crystal	case	method	remark	¹⁷O NMR quadrupolar coupling parameter C_Q [MHz]
low-density non-crystalline InGaZnO4 (mass density 5.53 g/cm³)	O atom (bonded to 2 In, 1 Ga and 1 Zn at 1.90 to 2.25 Å), sample 7, generated by quenching, no defect introduced	r²SCAN with semicore states	such values missed their lab check; a learned potential made the glass	-2.74